compound & space group & method & result \\
\hline
hexagonal Ge$_2$LaMn$_3$ & P6$_3$/mmc & r²SCAN & Bader volume averaged over La sites 23.6 Å³; Bader volume averaged over Mn sites 14.6 Å³; Bader volume averaged over Ge sites 24.1 Å³ \\
Ba3PuRe2N8 & P-3m1 & r²SCAN & Bader volume averaged over Ba sites 24.8 Å³; Bader volume averaged over Pu sites 16.3 Å³; Bader volume averaged over Re sites 12.7 Å³; Bader volume averaged over N sites 16.6 Å³ \\
tetragonal Fe$_2$MnNi$_9$ & P4/mmm & r²SCAN & Bader volume averaged over Mn sites 10.1 Å³; Bader volume averaged over Fe sites 10.1 Å³; Bader volume averaged over Ni sites 11.3 Å³ \\
hexagonal Ga$_3$IrLa$_8$ & P6$_3$mc & r²SCAN & Bader volume averaged over La sites 27.3 Å³; Bader volume averaged over Ir sites 34.6 Å³; Bader volume averaged over Ga sites 36.4 Å³ \\
orthorhombic CuGa$_5$Rh$_6$ & Cmmm & r²SCAN & Bader volume averaged over Rh sites 16.0 Å³; Bader volume averaged over Cu sites 10.6 Å³; Bader volume averaged over Ga sites 10.7 Å³ \\
hexagonal C$_2$GaSeTi$_4$ & P-6m2 & r²SCAN & Bader volume averaged over Ti sites 9.4 Å³; Bader volume averaged over Ga sites 23.0 Å³; Bader volume averaged over C sites 13.7 Å³; Bader volume averaged over Se sites 20.5 Å³ \\
C4H7AgN2O3 & C222_1, #20 & r2SCAN+rVV10 & Bader volume averaged over Ag sites 22.9 Å³; Bader volume averaged over C sites 6.0 Å³; Bader volume averaged over O sites 15.1 Å³; Bader volume averaged over N sites 14.4 Å³; Bader volume averaged over H sites 4.0 Å³ \\
tetragonal Cd$_5$OS$_4$ & I-4m2 & r²SCAN & Bader volume averaged over Cd sites 19.8 Å³; Bader volume averaged over O sites 15.8 Å³; Bader volume averaged over S sites 29.2 Å³ \\